Calculated properties

Formula & Space group & System & Theory & Work function [eV] \\
\hline
Ca$_{3}$Lu$_{2}$Ge$_{5}$ & Pbcm, No. 57 & (0 1 0)-oriented surface & r2SCAN & 2.31 \\
Ti$_{3}$ON$_{3}$ & I$\bar{4}$3m, No. 217 & (1 0 0)-oriented surface & r2SCAN & 3.91 \\
AgHgCdTe$_{3}$ & C2/m, No. 12 & (1 1 $\bar{2}$)-oriented surface & r2SCAN & 5.11 \\
SrAl$_{3}$ & Cmcm, No. 63 & (1 3 1)-oriented surface & r2SCAN & 3.74 \\
Ni2TbP & Pnma & (110) surface plane, spin-restricted & r2SCAN & 3.54 \\
YAu$_{3}$ & Pmmn, No. 59 & (1 0 1)-oriented surface & r2SCAN & 4.67 \\
CaFe$_{4}$Pt$_{2}$ & P4$_{2}$/mnm, No. 136 & (2 1 1)-oriented surface & r2SCAN & 3.94 \\
ScCo2Si2 & I4/mmm & (105) surface, no spin & r2SCAN & 4.19 \\
lutetium tritelluride & P2$_{1}$, No. 4 & (0 0 1)-oriented surface & r2SCAN+D4 & 6.03 \\
Fe$_{2}$NiAl$_{3}$ & Pmmm, No. 47 & (1 0 3)-oriented surface & r2SCAN & 4.70 \\
ScNb$_{2}$Os$_{4}$Al & P4/mmm, No. 123 & (1 1 1)-oriented surface & r2SCAN & 4.09 \\
Na$_{2}$Sc$_{6}$S$_{9}$ & P$\bar{3}$1m, No. 162 & (0001)-oriented surface & r2SCAN & 1.57 \\